Calculated properties

[r2SCAN] VCr2Si6 (C222, #21): bulk modulus K = 203 GPa
[r2SCAN] TiFeCoGe (P4/nmm, #129): bulk modulus K = 176 GPa